Simulation summary

Formula & Space group & Method & Equilibrium morphology sphericity \\
\hline
NaLi$_{5}$Mg$_{2}$V$_{8}$B$_{18}$F$_{2}$ & P3m1, trigonal & r2SCAN & 0.57 \\